Computed values

| Compound | Symmetry | System | Functional | Remark | Result |
|---|---|---|---|---|---|
| hafnium zirconate | No. 7 | C on the O site next to Y on the Zr site, polar orthorhombic phase, Hf and Zr in alternate (001) planes, charge +2, at a 4-fold site of O, C1 symmetry, local vibrational mode: the highest of 2 | r²SCAN | its lab check passed, but had no case like this | harmonic wavenumber 1053 cm-1; harmonic wavenumber (¹³C in place of ¹²C at the defect's C) 1029 cm-1 |
| amorphous InGaZnO_x (In/Ga/Zn molar ratio 2/3/1) | - | In atom (neighbours O at 2.12, 2.15, 2.15 and 2.30 Å; H at 1.82 Å; nearest metal Zn at 3.04 Å; 1.82 Å from the defect) at interstitial H (charge -1; as H on metal; nearest metals In at 1.8 Å, Ga at 1.9 Å, In at 2.5 Å, Zn at 2.6 Å and In at 3.2 Å) | r²SCAN | not checked against measurements; a learned potential made the glass; usually not the lowest form at this charge; without the cell's charged background, about 0.2 eV higher per unit of positive charge; with the core hole its sign may differ | initial-state In 1s binding-energy shift (relative to its element's mean in the defect-free film) 0.81 eV; initial-state In 1s binding-energy shift (relative to the same atom without the defect) 0.32 eV |
| Pca2_1 ZrO2 (011) slab in vacuum (10 cation layers) | - | polar axis c, bare | r2SCAN+rVV10 | not checked against measurements; it may have no barrier to the lower form; only metastable | spacing between cation layers 1 and 2 (counted from the polarization's positive face) 1.763 Å; spacing between cation layers 2 and 3 (counted from the polarization's positive face) 1.764 Å; spacing between cation layers 3 and 4 (counted from the polarization's positive face) 1.795 Å; spacing between cation layers 4 and 5 (counted from the polarization's positive face) 1.835 Å; spacing between cation layers 5 and 6 (counted from the polarization's positive face) 1.779 Å; spacing between cation layers 6 and 7 (counted from the polarization's positive face) 1.875 Å |
| Cu atom replacing Si at the coincident-lattice interface between orthorhombic Pnma NiSi(010) and TaN(0001) of WC structure type with Ta termination | - | one solute atom per 1.42 nm², matched at 5:19 surface cells, rotated by 7.4°, TaN strained by 3.5% and -3% | GGA-PBEsol | the same calculation in r2SCAN missed its lab check; an idealized interface, with no sites tried inside the TaN; the conductor would break within itself first | Rice-Wang change in the work of separation per solute atom (negative if embrittling) (solute on the TaN fracture surface) 0.45 eV |
| amorphous SiO2 with 4.1 Si-CH3 per nm² | - | surface O atom (bonded to 2 Si; 4.0 Å below the adsorbate-free surface's top heavy atom) beside reacted Hf(OiPr)4 (split into C9H21HfO3 (on O) and C3H7O (on Si)), coverage 0.34 per nm² | HSE06 ΔSCF on r2SCAN+rVV10 geometries | its lab check passed, but had no case like this; one small patch, and a learned potential made the glass; other products may be lower | core-level O 1s binding energy (from the vacuum level of the adsorbate-free surface, calibrated to one measured line) 537.39 eV; core-level O 1s binding-energy shift (relative to the substrate's own line) 0.11 eV |
| the reaction TiCpCl3* → Ti(cyclo[CCHCHCHCH])Cl3* + H* on Si-terminated C54-TiSi2(111) precovered with 17.6 Ti per nm² | - | 1.36 nm² cell | RPBE//rev-vdW-DF2 | the program warned about an electronic state; an adsorbed state may be short-lived; it may split as it lands; only an estimate, as no saddle converged; further bonds break past the saddle | activation barrier from the adsorbed reactant 0.53 eV |
| clean (111)-oriented copper surface | - | one impact of a neutral 5 eV F atom, incident along the normal, on a line that passes 0.71 Å from Cu at the top and 1.90 Å from Cu at the top, slab at 0 K, depths below the host's highest atom, negative above it | r2SCAN molecular dynamics | the total energy wasn't well conserved; one trajectory, not a mean | gain in potential energy (at 44.3 fs) -2.22 eV; gain in potential energy (at 53.5 fs) -1.36 eV; gain in potential energy (at 159.4 fs) 0.00 eV; gain in potential energy (at 336.9 fs) -1.38 eV; gain in potential energy (at 482.2 fs) -1.67 eV; gain in potential energy (at 686.2 fs) -2.13 eV |
| the product complex of the gas-phase ligand exchange Mo((CH3)3CN)2(N(CH3)2)2 + BH3 → MoH((CH3)3CN)2(N(CH3)2) + BH2N(CH3)2 | - | singlet | ωB97X-D3(BJ) | - | Mo-N distance (bond that the reaction breaks) 2.22 Å; Mo-N Mayer bond order (bond that the reaction breaks) 0.52; B-H distance (bond that the reaction breaks) 3.75 Å; B-H Mayer bond order (bond that the reaction breaks) 0.00; Mo-H distance (bond that the reaction forms) 1.71 Å; Mo-H Mayer bond order (bond that the reaction forms) 0.84 |
| non-crystalline InGaZnO4 | - | H atom (neighbours Ga at 1.70 Å (which has 5 O), In at 1.88 Å (4 O); nearest O at 2.31 and 2.37 Å) at an O vacancy with one H 2.9 Å away (charge 0; as H on metal; the missing O was bonded to 3 In and 1 Ga; the metals nearest to the vacant site are In at 1.8 Å, In at 2.2 Å, Ga at 2.2 Å, In at 3.4 Å and In at 3.6 Å) | HSE06 on r2SCAN geometries | not checked against measurements; a learned potential made the glass; it may ionize in a larger cell; this form is never the stable one in HSE06 | isotropic ¹H hyperfine coupling 138 MHz; principal ¹H hyperfine value (smallest in size) 134 MHz; principal ¹H hyperfine value (middle in size) 137 MHz; principal ¹H hyperfine value (largest in size) 142 MHz |
| F-43m GaSb containing 5.5×10²⁰ cm⁻³ of Ca_Ga defects (3.12% of Ga sites) | - | periodic array of neutral dopants, at the undoped r2SCAN+rVV10 lattice, site symmetry 3m | r²SCAN | not checked against measurements; another form is close in energy, and other methods may prefer it | change from spin-orbit coupling in the Fermi level's depth in the band (undoped host with as many holes in rigid bands) 0.173 eV |
| Mo monomer at an A step (square microfacet) on Os(0001) | - | - | RPBE | the same calculation in r2SCAN+rVV10 missed its lab check on barriers | hopping barrier on the upper terrace 0.643 eV; hopping barrier along the step's foot 1.376 eV; barrier for descending the step by a hop, from its upper edge 1.018 eV; Ehrlich-Schwoebel barrier by a hop (descent saddle less terrace saddle) 0.378 eV; barrier for descending the step by exchange, from its upper edge 0.995 eV; Ehrlich-Schwoebel barrier by exchange (descent saddle less terrace saddle) 0.354 eV |
| zinc-blende InP | F-43m | C on P's site next to P on In's site, charge 0, spin 1/2, about Cs symmetry, nucleus: P with 4 In at 2.56 to 2.57 Å, 4.33 Å from the atom with the most spin | PBEsol on HSE06 geometries | - | net spin on the atom (in its Voronoi cell) 0.028 electrons |
| gas-phase ligand-exchange reaction MoO(CH3)3Cl + Al(CH3)3 → MoO(CH3)4 + Al(CH3)2Cl | - | - | PBE0-D3(BJ)//ωB97X-D3(BJ) | not checked against measurements | reaction enthalpy at 298 K 4.2 kJ/mol |
| N_O in amorphous In-Ga-Zn-O (In:Ga:Zn = 2:1:3) | - | charge +1, as N bonded to an O, with O bonded to In at 2.18 Å, In at 2.60 Å, and N bonded to Ga at 1.91 Å, Zn at 1.94 Å, Ga at 1.98 Å | r²SCAN | a learned potential made the glass | O-N bond length 1.488 Å; highest harmonic wavenumber of the defect's atoms, with the host held 853 cm-1; Bader charge of that O -0.87 e; Bader charge of that N -0.95 e |
| Si40C44H60 model of a-SiC:H at 42 at% H | - | reaction Si-CH3 + CH3OH → Si-OCH3 + CH4 of one molecule with one Si-CH3 bond, at one 1.89 Å bond picked as typical, with the attacked Si bonded to 4 C, and the leaving C to 3 H and 1 Si at angles of 111°, 111° and 112° to the bond | r2SCAN+rVV10 | the glass is a bond-switching model | zero-point correction to the energy of the molecule beside the bond before it reacts (relative to the free gas and the empty glass) 0.10 eV; zero-point correction to the transition-state energy (relative to the free gas and the empty glass) -0.05 eV; zero-point correction to the reaction energy (from the free gas and the empty glass, with the by-product removed to the gas) 0.00 eV |
| glassy GeSe | - | reaction Ge-Se + CH3OH → Ge-OCH3 + H-Se of one molecule with one Ge-Se bond, at one 2.42 Å bond picked as typical, with the attacked Ge bonded to 3 Se and 1 Ge, and the leaving Se to 2 Ge at an angle of 93° to the bond | r2SCAN+rVV10 | a learned potential made the glass; leaves out any barrier to the bond's final parting; a higher saddle may lie on the way | zero-point correction to the transition-state energy (relative to the free gas and the empty glass) -0.10 eV |
| wurtzite-structure BeO with 16.7% of its cation sites occupied by Zn | - | stress-free, one quasi-random Be40Zn8O48 cell, uniform polarization reversal through the layered hexagonal structure | r²SCAN | - | spontaneous polarization (half the charge switched along c) 115.2 μC/cm² |
| H3PO4-aided water scission of the Si-O bond in SiF3-OH, in the aqueous phase | - | 3 further explicit waters, etchant at 1 mol/L, associative path | r2SCAN-D4/SMD//B3LYP-D4 | this method missed its lab check; the change with temperature is unreliable | log10 of the Eyring rate per bond in s⁻¹ (80 °C, 1 mol/L of etchant) 6.5; log10 of the Eyring rate per bond in s⁻¹ (160 °C, 1 mol/L of etchant) 5.8 |
| interstitial O near the a-HfO2/a-In2O3 interface | - | 2.3 Å into the amorphous In2O3 from interface 2, bonded to 1 In + 1 O at charge +2, bonded to 3 In at charge -2 | TASK | one site in one model; not converged with the cell's size; the same calculation in HSE06 missed its lab check | effective correlation energy U (charge +1) 0.26 eV |
| a perfect crystal of C11b MoSi2 | - | pulled normal to (103) at 0 K with the lateral lattice held and no shear, in its smallest cell, which allows no slip | RPBE | not checked against measurements | ideal tensile strength (the highest normal stress) 36.6 GPa |
| amorphous Si3N4 surface bearing 4.3 fluorine atoms and 4.3 NH groups per square nanometer | - | etch step (*N)3SiF + CF4(g) → (*N)2SiF2 + *N(CF3) (CF4 breaking the Si-N back bond), at the Si that starts bonded to F at 1.58, N at 1.73, N at 1.77 and N at 1.80 Å, whose 1.73 Å bond breaks, 1.16 nm² cell | HSE06-D3(BJ)//r2SCAN+rVV10 | one patch of a glass that a learned potential made; one site of one small amorphous model; the surface is metastable, as it has a lower form | calculated gap of the thin slab with its surface states (before the step) 4.97 eV; highest occupied level of the slab (before the step, relative to vacuum) -6.93 eV; lowest unoccupied level of the slab (before the step, relative to vacuum) -1.96 eV |
| amorphous In-Ga oxide (In:Ga = 1:1) | - | O atom (bonded to 1 In and 2 Ga; 3.41 Å from the defect) at an O vacancy (charge 0; the missing O was bonded to 3 Ga; nearest metals Ga at 1.4 Å, Ga at 1.9 Å, Ga at 2.3 Å, In at 3.4 Å and Ga at 3.7 Å) | HSE06 on r2SCAN geometries | such values missed their lab check; a learned potential made the glass | quadrupole coupling C_Q of ¹⁷O 6.16 MHz |
| amorphous In-Ga-Zn oxide (In:Ga:Zn = 1:4:1) | - | Ga atom (bonded to 5 O; to 4 O without the defect; 3.66 Å from the defect) at an O vacancy holding one H (charge -1; as H on metal; the missing O was bonded to 1 In, 1 Ga and 1 Zn; nearest metals Ga at 1.7 Å, In at 2.0 Å, Zn at 2.2 Å, Ga at 3.2 Å and Ga at 3.7 Å) | r²SCAN | such values missed their lab check; a learned potential made the glass; metals trap two of the electrons, and in HSE06 such forms are almost never as stable as charge +1 | quadrupole coupling C_Q of ⁷¹Ga -19.5 MHz; field-gradient asymmetry η 0.70 |
| the reaction SiH2Cl2* → SiH2Cl* + Cl* on Ru/Si-terminated CsCl-type RuSi(110) precovered with 14.4 Si per nm² | - | 0.97 nm² cell | rev-vdW-DF2 | not checked against measurements; the surface itself rearranges | reaction energy (each species adsorbed separately) -0.46 eV |
| α-gallium mononitride | - | Hg on the Ga site, charge +1, spin 1, about Cs symmetry, nucleus: N with 3 Ga at 1.91 to 1.95 Å and 1 Hg at 2.12 Å, 3.57 Å from the atom with the most spin, mean of 2 alike | r2SCAN on HSE06 geometries | in a test radical the isotropic part was over 25% off the all-electron value | isotropic ¹⁴N hyperfine coupling a 3.79 MHz; axial ¹⁴N hyperfine coupling b (A∥ = a + 2b) 2.74 MHz |
| a-InZnO (In:Zn = 1:2) | - | O atom (bonded to 2 In and 2 Zn at 2.03 to 2.19 Å), defect-free, quenched sample 4 | HSE06 on r2SCAN geometries | such values missed their lab check; a learned potential made the glass | quadrupole coupling C_Q of ¹⁷O -2.69 MHz |
| Ta_Pd in a-Pd80Si20 | - | mean over sites | RPBE on r2SCAN geometries | not checked against measurements; a learned potential made the glass; some hops differ from the host atom's; sites were chosen for an easy hop of the host's atom | binding energy to a neighbouring Pd vacancy (positive if they attract) -0.21 eV |
| one Ti atom on free-standing pristine monolayer MoS2 in the 1H phase, under 6% biaxial tension | - | - | RPBE on r2SCAN+rVV10 geometries | not checked against measurements; may not be converged; the highest hop lies on one face, not in the crossing | barrier to pass through the sheet from its deepest site 1.04 eV |
| interstitial H in amorphous Sn-Zn oxide (Sn:Zn = 1:1) | - | 155-atom sample no. 6, Fermi level at the conduction band minimum, against ½H2 | HSE | a learned potential made the glass; not checked against measurements | formation energy at the most stable site (charge +1) -1.23 eV; formation energy at the most stable site (charge -1, counting only the hydride at -1) 1.00 eV |
| Ni(iPr-amd)2 adsorbed on Ni/Si-terminated NiSi(111) precovered with 7.8 Ni per nm² | - | 1.54 nm² cell, iPr-amd: N,N'-diisopropylacetamidinate | r2SCAN+rVV10//rev-vdW-DF2 | the same calculation in rev-vdW-DF2 missed its lab check on clean surfaces; the surface itself rearranges; close to its periodic image, so may depend on the cell's size; it binds differently on the clean surface | change in adsorption energy from the clean surface (positive if weaker) -0.67 eV |
| bare m-HfO2(-111) surface | - | N atom (bonded to 2 C and Si, and to Hf of the surface) of intact adsorbed SiH3(NiPr2), coverage 0.76 per nm² | HSE06 ΔSCF on r2SCAN+rVV10 geometries | its lab check passed, but had no case like this; at best metastable, as a reacted form is lower | core-level N 1s binding energy (from the vacuum level of the adsorbate-free surface, calibrated to one measured line) 403.38 eV |
| the gas-phase dissociation NiF(iPr-amd) → NiF + iPr-amd | - | iPr-amd: N,N'-diisopropylacetamidinato | PBE0-D3(BJ)//ωB97X-D3(BJ) | not checked against measurements | bond dissociation energy at 0 K 3.98 eV |